DFT results

[HSE06 ΔSCF on r²SCAN geometries] amorphous In-Ga-Zn oxide (In:Ga:Zn = 1:3:6), Zn atom (neighbours O at 1.98, 1.99, 2.07 and 2.30 Å; H at 1.65 Å; nearest metal Zn at 2.61 Å; 1.65 Å from the defect) at interstitial H (charge -1; as H on metal; nearest metals Zn at 1.7 Å, Zn at 1.7 Å, Ga at 2.9 Å, Zn at 3.1 Å and Ga at 3.4 Å) (remark: not checked against measurements; a learned potential made the glass; usually not the lowest form at this charge; without the cell's charged background, about 0.2 eV higher per unit of positive charge): core-level Zn 2p binding-energy shift (relative to its element's mean in the defect-free film) = -0.24 eV
[r²SCAN ΔSCF] amorphous indium gallium zinc oxide with an atomic ratio of In:Ga:Zn = 5:1:6, Zn atom (with a share of the trapped electrons; neighbours O at 1.90, 1.94 and 2.04 Å; nearest metal In at 2.53 Å; 2.26 Å from the defect) at interstitial H (charge -1; as a hydroxyl; nearest metals Zn at 2.3 Å, Zn at 2.4 Å, Zn at 2.5 Å, In at 2.5 Å and Zn at 2.8 Å) (remark: not checked against measurements; a learned potential made the glass; it may ionize in a larger cell; metals trap two of the electrons, and in HSE06 such forms are almost never as stable as charge +1; without the cell's charged background, about 0.2 eV higher per unit of positive charge): core-level Zn 2p binding-energy shift (relative to its element's mean in the defect-free film) = -0.21 eV